Computed values

We ran hybrid DFT (HSE06) on C7H9Br4NTi [Aea2] and found that its calculated band-gap energy is 3.29 eV.